Computed values

PdZn5 [Pmmn] was studied in DFT-r2SCAN, where its volume equals 13.9 Å³ per atom.
Within DFT-r2SCAN, Mg2Rh3Sn2 [R-3m] is found to have a resistivity times mean free path along worst axis of 23.1 ×10⁻¹⁶ Ω m².
Within r²SCAN+rVV10, triclinic SnC5ONH4SCl [No. 2] is found to have a formation energy of -0.19 eV per atom.
hexagonal AlPdY was studied in DFT-r2SCAN, where its reflectance (450 nm) equals 45 %, its reflectance (550 nm) equals 48 %, its reflectance (633 nm) equals 51 % and its reflectance (650 nm) equals 52 %.